crystal & space group & theory & computed Eg [eV] \\
\hline
trigonal ordered Zr0.5Ti0.5N & P-3m1 & GGA-PBEsol & 0.00 \\